First-principles data

BaGa4O7 (space group P6_3/m) (absolute temperature 300 K) was studied in r²SCAN, where its median mean free path of heat carriers equals 60 nm, its median v_g (heat carriers) equals 3.2 km/s and its median relaxation time of heat-carrying phonons equals 17 ps.

P-type transport in ordered ZnTe0.5Se0.5 (space group P-4m2) was studied in HSE06 + spin-orbit coupling, where its maximum PF/τ at room temperature equals 5.5 ×10¹⁰ W/(m K² s), its maximum PF/τ at 600 K equals 18 ×10¹⁰ W/(m K² s) and its maximum PF/τ at 900 K equals 40 ×10¹⁰ W/(m K² s).

Within PBEsol+U, ScTiIrO6 (space group P-31c) is found to have a strongest IR peak position of 395 cm-1, an absolute infrared intensity of the most intense band of 1895 km/mol, an infrared intensity sum of 13736 km/mol and an ω_LO,max of 727 cm-1.

Within r2SCAN+U, HTB-iron(III) fluoride (absolute temperature 300 K) is found to have a phonon frequency at which cumulative κ_lat reaches 50% of the total of 79 cm-1 and a phonon frequency at which cumulative κ_lat reaches 90% of the total of 347 cm-1.

Within r²SCAN, Rb2LiAsO4 (space group Cmc2_1) is found to have a Kurtz–Perry effective second-harmonic generation coefficient d_KP of 0.75 pm/V, a maximum SHG coefficient d for parallel pump and harmonic polarizations of 1.12 pm/V and a Miller's delta of 0.198 pm/V.

Within r²SCAN, DyMgSn (space group I4/mmm) is found to have a maximum phonon frequency of 289 cm-1, an average phonon frequency ⟨ω⟩ of 139 cm-1, an equivalent Debye temperature for the first phonon frequency moment of 268 K, a largest gap in the phonon spectrum of 0 cm-1, a vibrational zero-point energy of 25.9 meV atom⁻¹ and a specific heat capacity at constant volume c_V (T = 298 K) of 0.234 kJ/(kg K).

SrNi5As3 (space group Cmcm) was studied in r²SCAN, where its d_NN(Ni–As) equals 2.28 Å and its d_NN(Sr–As) equals 3.15 Å.

Within r²SCAN, CoCrS3 (space group P2_1/m) is found to have a mean force-constant self-term for Co of 232 N/m, a mean force-constant self-term for Cr of 177 N/m and a mean force-constant self-term for S of 161 N/m.

Be3Mn4Si3O12Se (space group P-43n) was studied in r2SCAN+U and HSE06, where its high-frequency dielectric constant equals 3.05, its lattice contribution to the static dielectric constant equals 3.74, its n equals 1.75, its birefringence Δn equals 0.000, its reflectance in the transparent region below the gap equals 0.074 and its electronic polarisability equals 28.2 Å³ per formula unit.

GeO2 (germanium dioxide) (space group Cc) was studied in r²SCAN (remark: signs depend on the cell's orientation), where its r11 (electronic contribution) equals -1.10 pm/V, its r53 (electronic contribution) equals 0.76 pm/V, its r21 (electronic contribution) equals 0.63 pm/V, its r31 (electronic contribution) equals 0.77 pm/V, its r23 (electronic contribution) equals 0.41 pm/V and its r42 (electronic contribution) equals 0.41 pm/V.

TmCuAs2 (space group P4/nmm) was studied in r²SCAN, where its energy below which phonons contribute half of the electrical resistivity at 77 K equals 11 meV.

Within r²SCAN, Cu3MoS4 (space group P-43m) (absolute temperature 600 K) (remark: metallic, and in good metals electrons carry most of the heat; the lattice part leaves out scattering by electrons, so may be too high) is found to have a lattice thermal conductivity (k_L) of 1.5 W/m-K, a κ_lat without phonon-isotope scattering of 1.5 W/m-K, a κ_lat (grain size 100 nm) of 1.2 W/m-K, a lattice thermal diffusivity α_L of 0.74 mm²/s, a heat capacity at constant volume (C_v) of 1.99 MJ/(m³ K) and an anharmonic linewidth/frequency (heat-capacity-weighted, %) of 6.6.